Computed values

the lanthanum manganese palladium silicide LaMnPdSi$_2$ in I-4m2 was studied in r²SCAN, where its lanthanum site moment equals 0.04 μ_B, its manganese site moment equals 3.72 μ_B, its palladium site moment equals 0.12 μ_B and its silicon site moment equals -0.05 μ_B.
the scandium plutonium oxide Sc$_6$PuO$_{12}$ in R-3 was studied in r2SCAN+U, where its plutonium site moment equals 2.08 μ_B.
the niobium chromium boride Nb$_3$CrB$_7$ in Cmcm was studied in r²SCAN, where its chromium site moment equals 1.08 μ_B.
the La-Zr-Zn compound LaZr$_2$Zn$_9$ in R-3m was studied in r²SCAN, where its lanthanum site moment equals 0.08 μ_B and its zirconium site moment equals 0.60 μ_B.